Crystal  Space group  System  Method  Remark  log10 of the vacancy-to-host-atom ratio at which half of the hydrogen is trapped at 100 °C  log10 of the vacancy-to-host-atom ratio at which half of the hydrogen is trapped at 400 °C  log10 of the vacancy-to-host-atom ratio at which half of the hydrogen is trapped at 800 °C
trigonal Ni2Al3  P-3m1, #164  H at a vacancy trap on the Ni sublattice  DFT (r2SCAN)  not checked against measurements  -5.4  -3.3  -2.4